Computed values

amorphous InGaZnO4, Zn atom (bonded to 4 O; 3.84 Å from the defect) at an O vacancy (charge 0; the missing O was bonded to 1 Ga and 2 Zn; nearest metals Zn at 1.6 Å, Ga at 1.7 Å, Zn at 1.8 Å, Zn at 2.7 Å and Zn at 3.3 Å) | r²SCAN (remark: not checked against measurements; a learned potential made the glass; with the core hole its sign may differ) | Zn 1s XPS binding energy shift (initial-state approximation) referenced to the mean of all Zn sites in the defect-free film: -0.06 eV | change in the atom's initial-state Zn 1s binding energy on introducing the defect: -0.07 eV